{"compound": "dipolar dissociation (DD) channel e⁻ + SO(OH)2 → H⁻ + [SO2(OH)]⁺ + e⁻ (gas phase)", "system": "parent molecule: sulfurous acid", "method": "B2GP-PLYP-D3(BJ)//ωB97X-D3(BJ)", "remark": "not checked against measurements", "0 K thermochemical threshold energy [eV]": 12.64}